Compound  Space group  System  Theory  Remark  Result
SrPtAl6  P4/mmm, tetragonal  silver-for-platinum substitution, on 1 of 4 sublattice sites  r2SCAN+SOC  -  ΔE_sub 2.8 eV
KNa2AcI6  R3, rhombohedral  neutral actinium-on-sodium antisite (site 1 of 2), simulation box of 30 atoms  r2SCAN  -  average outward relaxation of the first-neighbor shell around the defect 0.116 Å; max. displacement of host atoms 0.581 Å
Ta2NbMoSe8  P-6m2, hexagonal  -  HSE06+D3(BJ)  -  N(E) within ~0.4 eV of EF 0.437 states/eV per atom
CsRb3Pd2H4  Amm2  -  LDA  -  Cs2PdH2–Rb2PdH2 mixing energy (I4/mmm endmembers as reference) 5.601 meV/atom
Nb3TaVN5  Cm  -  AM05  doubtful: it includes the strain energy of another functional's geometry  formation energy from the elements -1.2 eV per atom
InNiSb  F-43m  -  HSE06  doubtful: it includes the strain energy of another functional's geometry  formation energy from the elements -0.2 eV per atom
CaPd4P2  P42/mnm  (001) surface, 5.5 Å film  r2SCAN  -  average nearest-neighbor distance 2.452 Å; height difference between the highest and lowest nuclei in the film 3.889 Å; minimum interatomic distance 2.356 Å
Sc3PdAg2  P4/mmm, tetragonal  neutral palladium vacancy defect, simulation box of 24 atoms  PBEsol  -  N(E) within ~0.4 eV of EF 0.973 states/eV per atom
ordered CuAl0.75Ga0.25Se0.5Te1.5  P1, triclinic  -  PBEsol  -  volume 26 Å^3/atom
chalcopyrite CuAlTe2  -  hafnium-for-aluminum substitution, 25% Hf substitution  optB86b-vdW+U  -  total spin magnetic moment of the cell 0.955 μ_B; largest on-site spin moment 0.502 μ_B
SrCu12  C2/m, monoclinic  neutral copper vacancy defect (14-fold site), simulation box of 26 atoms  HSE06  -  N(E) within ~0.4 eV of EF 0.253 states/eV per atom
K2AuAgO4  Amm2, orthorhombic  -  r2SCAN+D3(BJ)-ATM  -  calculated bandgap energy 1.1 eV
CoCu8(001)  I4/mmm, tetragonal  slab thickness = 5.3 Å  HSE06  doubtful: it includes the strain energy of another functional's geometry  γ_surf 1.4 J/m^2
Ba3SnCl2  -  slab model of the (010) surface, film thickness ~10 Å, plane indexed on the ordered lattice, Ca replacing the outermost Ba atoms  PBEsol  -  VBM depth below vacuum 3.1 eV
Pb3Sn2SeTe4  Imm2  -  TM  doubtful: it includes the strain energy of another functional's geometry  formation energy from the elements -0.4 eV per atom
CrP  -  slab model of the (100) surface, approximately 9 Å thick, with V on the outermost Cr sites  PBEsol  -  WF 4.5 eV